First-principles data

Crystal	Space group	System	Functional	Result
Ge₂SbGaTe₅	P3m1	(0001) in-plane biaxial strain of -1.6%	rev-vdW-DF2	a-axis lattice constant 4.127 Å; c-axis length 17.06 Å; ρ_calc 6.430 g/cm³; average nearest-neighbor distance 2.911 Å; shortest Sb–X distance (X in the first shell) 2.990 Å; longest center-to-vertex distance in the Sb coordination polyhedron 3.170 Å
T2-MgAl₂C₂	-	(112̄0) in-plane biaxial strain of -2.4%	PET-OMat-S (machine-learned potential)	strain energy 12.97 meV per atom; average in-plane stress (tensile positive) -7.767 GPa